Calculated properties

compound  space group  functional  remark  energy of mixing from PbS and SnS in the Fm-3m structure [meV/atom]
SnPbS₂  P4/mmm  r2SCAN  doubtful: the cell and its end members may not have kept one structure  8.195
SnPb₃S₄  Pm3̄m  r2SCAN  doubtful: the cell and its end members may not have kept one structure  6.013